a collision-limit estimate on r²SCAN-D4//PBE0-D3(BJ) gives the gas-phase reaction AlH2(OMe) → AlH2 + OMe (remark: not checked against measurements) a log10 of an upper bound on the high-pressure rate constant in s⁻¹ (200 °C) of -32.0, a log10 of an upper bound on the high-pressure rate constant in s⁻¹ (300 °C) of -23.3 and a log10 of an upper bound on the high-pressure rate constant in s⁻¹ (400 °C) of -17.2.

a collision-limit estimate on r²SCAN-D4//PBE0-D3(BJ) predicts that the gas-phase reaction [CuF]2 → 2 CuF (remark: not checked against measurements) has a log10 of an upper bound on the high-pressure rate constant in s⁻¹ (200 °C) of -7.1, a log10 of an upper bound on the high-pressure rate constant in s⁻¹ (300 °C) of -3.1 and a log10 of an upper bound on the high-pressure rate constant in s⁻¹ (400 °C) of -0.3.

a collision-limit estimate on ωB97M(2)//PBE0-D3(BJ) gives the gas-phase reaction Ti(MeCp)(OiPr)3 → Ti(MeCp)(OiPr)2 + OiPr (remark: not checked against measurements) a log10 of an upper bound on the high-pressure rate constant in s⁻¹ (200 °C) of -21.6, a log10 of an upper bound on the high-pressure rate constant in s⁻¹ (300 °C) of -14.3 and a log10 of an upper bound on the high-pressure rate constant in s⁻¹ (400 °C) of -9.1.

a collision-limit estimate on PBE0-D3(BJ) gives the gas-phase reaction Ti(CH2SiMe3)Cl3 → TiCl3 + CH2SiMe3 (remark: not checked against measurements) a log10 of an upper bound on the high-pressure rate constant in s⁻¹ (200 °C) of -5.2, a log10 of an upper bound on the high-pressure rate constant in s⁻¹ (300 °C) of -0.8 and a log10 of an upper bound on the high-pressure rate constant in s⁻¹ (400 °C) of 2.3.

a collision-limit estimate on ωB97M-V//PBE0-D3(BJ) predicts that the gas-phase reaction Ru(OAc)2 → Ru(OAc) + OAc (remark: not checked against measurements) has a log10 of an upper bound on the high-pressure rate constant in s⁻¹ (200 °C) of -29.0, a log10 of an upper bound on the high-pressure rate constant in s⁻¹ (300 °C) of -20.3 and a log10 of an upper bound on the high-pressure rate constant in s⁻¹ (400 °C) of -14.3.

a collision-limit estimate on PBE0-D3(BJ) gives the gas-phase reaction GeH2(C2H4) → GeH2 + C2H4 (remark: not checked against measurements) a log10 of an upper bound on the high-pressure rate constant in s⁻¹ (200 °C) of 7.0, a log10 of an upper bound on the high-pressure rate constant in s⁻¹ (300 °C) of 8.7 and a log10 of an upper bound on the high-pressure rate constant in s⁻¹ (400 °C) of 9.9.

a collision-limit estimate on r²SCAN-D4//PBE0-D3(BJ) gives the gas-phase reaction CCl → C + Cl (remark: not checked against measurements) a log10 of an upper bound on the high-pressure rate constant in s⁻¹ (200 °C) of -31.0, a log10 of an upper bound on the high-pressure rate constant in s⁻¹ (300 °C) of -22.9 and a log10 of an upper bound on the high-pressure rate constant in s⁻¹ (400 °C) of -17.2.

a collision-limit estimate on CCSD(T)//PBE0-D3(BJ) predicts that the gas-phase reaction BH2 → BH + H (remark: not checked against measurements) has a log10 of an upper bound on the high-pressure rate constant in s⁻¹ (200 °C) of -21.2, a log10 of an upper bound on the high-pressure rate constant in s⁻¹ (300 °C) of -14.7 and a log10 of an upper bound on the high-pressure rate constant in s⁻¹ (400 °C) of -10.2.

a collision-limit estimate on r²SCAN-D4//PBE0-D3(BJ) gives the gas-phase reaction [WF5]2 → 2 WF5 (remark: not checked against measurements; a ground state's spin is unsure) a log10 of an upper bound on the high-pressure rate constant in s⁻¹ (200 °C) of 4.7, a log10 of an upper bound on the high-pressure rate constant in s⁻¹ (300 °C) of 7.4 and a log10 of an upper bound on the high-pressure rate constant in s⁻¹ (400 °C) of 9.2.

a collision-limit estimate on ωB97M-V//PBE0-D3(BJ) gives the gas-phase reaction HfCl3(dmp) → HfCl3 + dmp (dmp: 3-dimethylaminopropyl) (remark: not checked against measurements) a log10 of an upper bound on the high-pressure rate constant in s⁻¹ (200 °C) of -23.1, a log10 of an upper bound on the high-pressure rate constant in s⁻¹ (300 °C) of -15.5 and a log10 of an upper bound on the high-pressure rate constant in s⁻¹ (400 °C) of -10.1.

a collision-limit estimate on PBE0-D3(BJ) gives the gas-phase reaction In(NH2) → In + NH2 (remark: not checked against measurements; spin-orbit coupling is treated only roughly) a log10 of an upper bound on the high-pressure rate constant in s⁻¹ (200 °C) of -16.4, a log10 of an upper bound on the high-pressure rate constant in s⁻¹ (300 °C) of -10.8 and a log10 of an upper bound on the high-pressure rate constant in s⁻¹ (400 °C) of -7.0.

a collision-limit estimate on ωB97M-V//PBE0-D3(BJ) predicts that the gas-phase reaction AlCl2(OSiMe3) → AlCl2 + OSiMe3 (remark: not checked against measurements) has a log10 of an upper bound on the high-pressure rate constant in s⁻¹ (200 °C) of -42.2, a log10 of an upper bound on the high-pressure rate constant in s⁻¹ (300 °C) of -31.4 and a log10 of an upper bound on the high-pressure rate constant in s⁻¹ (400 °C) of -23.9.

a collision-limit estimate on CCSD(T)//PBE0-D3(BJ) gives the gas-phase reaction In(NEtMe)3 → In(NEtMe)2 + NEtMe (remark: not checked against measurements) a log10 of an upper bound on the high-pressure rate constant in s⁻¹ (200 °C) of -5.5, a log10 of an upper bound on the high-pressure rate constant in s⁻¹ (300 °C) of -1.0 and a log10 of an upper bound on the high-pressure rate constant in s⁻¹ (400 °C) of 2.2.

a collision-limit estimate on ωB97M-V//PBE0-D3(BJ) gives the gas-phase reaction BMe2(OtBu) → BMe2 + OtBu (remark: not checked against measurements) a log10 of an upper bound on the high-pressure rate constant in s⁻¹ (200 °C) of -42.4, a log10 of an upper bound on the high-pressure rate constant in s⁻¹ (300 °C) of -31.5 and a log10 of an upper bound on the high-pressure rate constant in s⁻¹ (400 °C) of -23.9.

a collision-limit estimate on PBE0-D3(BJ) gives the gas-phase reaction Ge(OEt)2 → Ge(OEt) + OEt (remark: not checked against measurements) a log10 of an upper bound on the high-pressure rate constant in s⁻¹ (200 °C) of -20.5, a log10 of an upper bound on the high-pressure rate constant in s⁻¹ (300 °C) of -13.4 and a log10 of an upper bound on the high-pressure rate constant in s⁻¹ (400 °C) of -8.4.

a collision-limit estimate on ωB97M-V//PBE0-D3(BJ) gives the gas-phase reaction Ti(C5Me5)I3 → Ti(C5Me5)I2 + I (remark: not checked against measurements; the functionals disagree widely) a log10 of an upper bound on the high-pressure rate constant in s⁻¹ (200 °C) of -3.1, a log10 of an upper bound on the high-pressure rate constant in s⁻¹ (300 °C) of 0.5 and a log10 of an upper bound on the high-pressure rate constant in s⁻¹ (400 °C) of 3.0.